| Crystal | Symmetry | Case | Method | Remark | Result | measured |
|---|---|---|---|---|---|---|
| Al₅P₃Sb₂ | R3m, rhombohedral | - | GW (G0W0 from HSE06) | - | calculated band gap 0.9 eV | - |
| Al₂In₃N₅ | I4̄m2, tetragonal | - | HSE06 | - | calculated band gap 1.6 eV | Al0.40In0.60N (alloy, P63mc): optical gap = 2.3 eV (film, 298 K, apparent gap, high residual carrier concentration, optical transmittance) |
| In₂LiNaSe₄ | I4̄, tetragonal | at the lattice parameters of NaLiGa₂Se₄ | GGA-PBEsol | - | lowest optical phonon at the zone centre (negative if imaginary) 35.40 cm⁻¹; mean electronic relative permittivity 5.938; long-wavelength refractive index (mean over directions) 2.437; birefringence (extraordinary less ordinary index) -0.001 | - |
| Ag₄Al₃ | Immm, orthorhombic | under biaxial strain of +2% in the (001) plane | HISS | - | density of states within about 0.2 eV of the Fermi level 0.229 states/eV per atom; energy relative to the unstrained cell 5.335 meV/atom; mean in-plane stress, positive in tension 2.456 GPa | - |
| HfZr2SiO8 | I-42m | at 20 GPa | r2SCAN+D3(BJ)-ATM | - | calculated smallest direct gap 5.180 eV | - |
| AuTiZn₂ | Fm3̄m, cubic | - | MACE-MPA-0 (machine-learned potential) | - | volume 15 Å³ per atom | - |
| Cu₃S₂Tl | P3̄m1, trigonal | - | PET-OMAD-S (machine-learned potential) | without LO-TO splitting | top optical phonon 426 cm⁻¹ | - |
| WVC2 | P-6 | - | GGA-PBEsol | - | density of states within about 0.4 eV of the Fermi level 0.409 states/eV per atom; shear modulus (Hill average) 140.5 GPa; Young's modulus (Hill average) 366.3 GPa; elastic constant C11 479.6 GPa; elastic constant C12 237.2 GPa; elastic constant C13 175.9 GPa | - |
| PtCd2 | Cmcm | - | HSE06 | - | calculated band gap 0.0 eV | - |
| Y2NiAg | Amm2 | +6.75% shear strain between [001] and [100] | MACE-MPA-0 (machine-learned potential) | - | energy relative to the unstrained cell 10.58 meV/atom; shear stress 2.215 GPa | - |
| YHfInAl | P4mm | - | LDA | - | density of states within about 0.2 eV of the Fermi level 0.870 states/eV per atom | - |
| AgLa₂Y | P4mm, tetragonal | - | GGA-PBEsol | - | resistivity times mean free path, ρλ (mean over directions) 11.21 10⁻¹⁶ Ω m²; resistivity times mean free path, ρλ (in the basal plane) 10.20 10⁻¹⁶ Ω m²; resistivity times mean free path, ρλ (along c) 13.98 10⁻¹⁶ Ω m²; Poisson's ratio (Hill average) 0.269; longitudinal speed of sound in a polycrystal 3.017 km/s; transverse speed of sound in a polycrystal 1.696 km/s | - |